{"compound": "substitutional Fe on the Te site in freestanding 2H-MoTe2 monolayer", "method": "HSE06 hybrid DFT", "remark": "a hybrid suits the metal reservoir poorly; not checked against measurements", "formation energy when neutral (from bcc Fe and solid Te) [eV]": 2.65}
{"compound": "paired Mn_W and O_Se substitutionals at adjacent sites in free-standing monolayer 2H-WSe2", "method": "HSE06 hybrid DFT", "remark": "a hybrid suits the metal reservoir poorly; not checked against measurements", "formation energy when neutral (from α-Mn, O2 gas, bcc W and solid Se) [eV]": 0.42}